{"compound": "Mg3 N6 Si1 Sn2", "space_group": "No. 157", "method": "SCAN", "calculated E_gap [eV]": 0.30}